Relaxed structures from a DFT study of the reaction Si2H6* → SiH3SiH2* + H* on Si-terminated tetragonal WSi2(112) precovered with 4.8 CH3 per nm²

They can include metastable forms and reference structures, such as a clean host or a free molecule. Learned potentials proposed many of the starting structures, and made any amorphous part.

A slab (C6H18Si60W24), relaxed in rev-vdW-DF2 with the first 48 atoms held:
108
Lattice="12.8777 0 0 -3.2607 9.6582 0 0 0 27.5" pbc="T T F"
Si 3.079 3.092 6
Si 9.518 3.092 6
Si -0.154 6.311 6
Si 6.285 6.311 6
Si 3.051 9.531 6
Si 9.49 9.531 6
Si 5.51 2.3 6.67
Si 11.949 2.3 6.67
Si 2.276 5.519 6.67
Si 8.715 5.519 6.67
Si -0.957 8.739 6.67
Si 5.482 8.739 6.67
W 1.479 1.485 7.322
W 7.918 1.485 7.322
W 4.685 4.705 7.322
W 11.124 4.705 7.322
W 1.451 7.924 7.322
W 7.89 7.924 7.322
Si 3.887 0.671 7.973
Si 10.326 0.671 7.973
Si 0.654 3.89 7.973
Si 7.093 3.89 7.973
Si 3.86 7.109 7.973
Si 10.299 7.109 7.973
Si 3.085 3.098 8.643
Si 9.524 3.098 8.643
Si -0.148 6.317 8.643
Si 6.29 6.317 8.643
Si 3.057 9.537 8.643
Si 9.496 9.537 8.643
W 5.493 2.283 9.294
W 11.932 2.283 9.294
W 2.26 5.503 9.294
W 8.699 5.503 9.294
W -0.973 8.722 9.294
W 5.465 8.722 9.294
Si 1.462 1.468 9.946
Si 7.901 1.468 9.946
Si 4.668 4.688 9.946
Si 11.107 4.688 9.946
Si 1.435 7.907 9.946
Si 7.874 7.907 9.946
Si 3.893 0.676 10.616
Si 10.332 0.676 10.616
Si 0.66 3.896 10.616
Si 7.099 3.896 10.616
Si 3.866 7.115 10.616
Si 10.304 7.115 10.616
W 3.086 3.1 11.259
W 9.524 3.1 11.259
W -0.147 6.319 11.259
W 6.291 6.319 11.259
W 3.058 9.539 11.259
W 9.497 9.539 11.259
Si 5.509 2.301 11.888
Si 11.948 2.301 11.888
Si 2.276 5.521 11.888
Si 8.715 5.521 11.888
Si -0.957 8.74 11.888
Si 5.482 8.74 11.888
Si 1.454 1.462 12.794
Si 7.893 1.462 12.794
Si 4.659 4.682 12.794
Si 11.098 4.682 12.794
Si 1.426 7.901 12.794
Si 7.865 7.901 12.794
W 3.906 0.691 13.139
W 10.345 0.691 13.139
W 0.673 3.91 13.139
W 7.112 3.91 13.139
W 3.878 7.129 13.139
W 10.317 7.129 13.139
Si 3.045 3.06 13.871
Si 9.483 3.059 13.871
Si -0.188 6.279 13.871
Si 6.25 6.279 13.871
Si 3.017 9.499 13.871
Si 9.456 9.498 13.871
Si 11.99 2.349 14.509
Si 5.549 2.351 14.509
Si 2.318 5.568 14.509
Si 8.757 5.569 14.509
Si -0.916 8.788 14.509
Si 5.521 8.791 14.509
C 5.541 2.341 16.412
C 11.981 2.341 16.412
C 2.309 5.559 16.412
C 8.749 5.559 16.412
C -0.925 8.78 16.412
C 5.512 8.782 16.412
H 2.086 0.13 16.78
H 8.539 0.135 16.78
H 4.812 1.623 16.816
H 11.26 1.615 16.816
H 0.113 2.091 16.778
H 6.547 2.081 16.779
H 11.728 3.348 16.78
H 5.298 3.351 16.781
H 1.593 4.829 16.816
H 8.027 4.835 16.816
H 3.32 5.318 16.78
H 9.758 5.308 16.778
H 2.047 6.565 16.779
H 8.497 6.567 16.78
H -1.649 8.057 16.816
H 4.776 8.071 16.816
H 0.083 8.526 16.779
H 6.515 8.512 16.779
